{"compound": "tetragonal Al2Ir3Mo", "space_group": "P4/mmm, #123", "method": "r2SCAN+SOC", "formation energy [eV per atom]": -0.76}
{"compound": "tetragonal Bi2FeO6", "space_group": "P4_2/mnm, #136", "system": "substitutional arsenic impurity at the bismuth site, 1 in 8", "method": "DFT (PBEsol)", "average DOS within approximately ±0.4 eV of the Fermi level [states/eV per atom]": 0.331, "DOS spin polarization near EF [%]": -8.20, "net spin magnetisation per cell [μB]": 9.942, "highest spin magnetic moment among all atomic sites [μB]": 2.776}
{"compound": "monoclinic Ni2Co3Ru2(010) slab", "space_group": "Cm, #8", "system": "8.9 Å film", "method": "DFT (r2SCAN)", "average DOS within approximately ±0.2 eV of the Fermi level [states/eV per atom]": 0.964, "DOS spin polarization near EF [%]": -38.67, "highest spin magnetic moment among all atomic sites [μB]": 2.150}
{"compound": "orthorhombic Zr3MgN", "space_group": "Cmcm, #63", "system": "neutral nitrogen self-interstitial, 30-atom cell", "method": "DFT (PBEsol)", "average DOS within approximately ±0.4 eV of the Fermi level [states/eV per atom]": 0.625}
{"compound": "tetragonal SnMg2SrSi", "space_group": "I4mm, #107", "system": "substitutional gallium impurity at the tin site, 1 in 5", "method": "OFR2", "average DOS within approximately ±0.4 eV of the Fermi level [states/eV per atom]": 0.324}
{"compound": "Zr3IrN", "space_group": "Cmcm", "system": "neutral B interstitial, 30-atom cell", "method": "MS0", "average DOS within approximately ±0.4 eV of the Fermi level [states/eV per atom]": 0.567}
{"compound": "orthorhombic CuY2Se", "space_group": "Cmcm, #63", "method": "r2SCAN+D3(BJ)", "average DOS within approximately ±0.2 eV of the Fermi level [states/eV per atom]": 0.565}
{"compound": "HfV2WN2", "space_group": "P4mm", "system": "P substituting for N (next to 4 Hf, 1 V and 1 W), 25% P", "method": "DFT (r2SCAN)", "average DOS within approximately ±0.4 eV of the Fermi level [states/eV per atom]": 0.592}
{"compound": "tetragonal Al2MnCr(110) slab", "space_group": "P4mm, #99", "system": "10.2 Å film", "method": "HSEsol", "average DOS within approximately ±0.2 eV of the Fermi level [states/eV per atom]": 0.339}
{"compound": "monoclinic Ga6PAs5(010) slab", "space_group": "Cm, #8", "system": "11.9 Å film", "method": "PET-OMat-S+D3(BJ) (machine-learned potential)", "surface energy [J/m²]": 0.81}
{"compound": "triclinic V3TiO8", "space_group": "P1, #1", "method": "DFT (LDA)", "average DOS within approximately ±0.4 eV of the Fermi level [states/eV per atom]": 0.447, "DOS spin polarization near EF [%]": 78.04, "highest spin magnetic moment among all atomic sites [μB]": 1.117}
{"compound": "rhombohedral Zr3N2(0001) slab", "space_group": "R-3c, #167", "system": "10.4 Å film", "method": "r2SCAN+rVV10", "remark": "doubtful: it includes the strain energy of another functional's geometry", "surface energy [J/m²]": 2.85}
{"compound": "Nb5WMn4", "space_group": "P4/mmm", "system": "(101) surface, 6.0 Å film", "method": "DFT (r2SCAN)", "remark": "doubtful: the cells may be in different spin or electronic states, so their differences needn't come from the stated change", "average DOS within approximately ±0.2 eV of the Fermi level [states/eV per atom]": 0.894}
{"compound": "monoclinic UCs2O2Cl4", "space_group": "C2/m, #12", "system": "neutral chlorine monovacancy, 36-atom cell, from the pure elements", "method": "hybrid DFT (HSE06)", "remark": "doubtful: it includes the strain energy of another functional's geometry", "formation enthalpy [eV]": 2.63}
{"compound": "tetragonal SnHgCuAgTe4", "space_group": "I-4, #82", "system": "neutral tin monovacancy, 32-atom cell", "method": "hybrid DFT (HSE06)", "remark": "doubtful: the moment doesn't fit the electron count, so bands are partly filled on this k-mesh", "computed highest occupied to lowest unoccupied eigenvalue gap [eV]": 0.000, "net spin magnetisation per cell [μB]": 0.750, "highest spin magnetic moment among all atomic sites [μB]": 0.091}
{"compound": "rock-salt YS(001) slab", "system": "13.6 Å film", "method": "hybrid DFT (HSE06)", "remark": "doubtful: it includes the strain energy of another functional's geometry", "surface energy [J/m²]": 0.56}
{"compound": "monoclinic Sn7Ru2La3", "space_group": "P2/m, #10", "system": "substitutional arsenic impurity at the tin site (site 2 of 4), 1 in 14", "method": "r2SCAN+SOC", "remark": "doubtful: it includes the strain energy of another functional's geometry", "ΔE_sub [eV]": -0.47}
{"compound": "monoclinic W3NbTa2C6", "space_group": "Cm, #8", "system": "neutral tungsten monovacancy (site 3 of 3), 24-atom cell, from the pure elements", "method": "AM05", "remark": "doubtful: it includes the strain energy of another functional's geometry", "formation enthalpy [eV]": 5.58}
{"compound": "orthorhombic CuPtLa2Mg4", "space_group": "Amm2, #38", "method": "DFT (PBEsol)", "formation energy [eV per atom]": -0.42}
{"compound": "monoclinic Cu2Ac2O5(110) slab", "space_group": "C2/m, #12", "system": "7.8 Å film", "method": "SG4", "CBM depth below vacuum [eV]": 2.58}
{"compound": "wadsleyite-type Zn2SiO4", "system": "substitutional boron impurity at the silicon site, 1 in 4", "method": "DFT (r2SCAN)", "remark": "doubtful: the moment doesn't fit the electron count, so bands are partly filled on this k-mesh", "net spin magnetisation per cell [μB]": 0.530, "highest spin magnetic moment among all atomic sites [μB]": 0.102}
{"compound": "hexagonal Mo2NbN3", "space_group": "P6_322, #182", "method": "HSE12", "remark": "doubtful: it includes the strain energy of another functional's geometry", "formation energy referenced to the P63/mmc phases of MoN and NbN [meV per atom]": -8.464}
{"compound": "hexagonal IrTiGe", "space_group": "P6_3/mmc, #194", "system": "substitutional tantalum impurity at the titanium site, 1 in 12", "method": "SG4", "average DOS within approximately ±0.4 eV of the Fermi level [states/eV per atom]": 0.628}
{"compound": "trigonal SnPbK2As2", "space_group": "P3m1, #156", "method": "BLYP", "me* [m0]": 0.80}